Within r2SCAN+rVV10, harmonic, LaGaTe2 (P21/m) (element: Ga) is found to have a single-axis r.m.s. atomic displacement √⟨u²⟩ of Ga at T = 298 K (r2SCAN meta-GGA) of 0.157 angstrom. Zr2GaN (P63/mmc) (element: Ga) was studied in r2SCAN, harmonic, where its single-axis r.m.s. atomic displacement √⟨u²⟩ of Ga at T = 298 K (r2SCAN meta-GGA) equals 0.103 angstrom.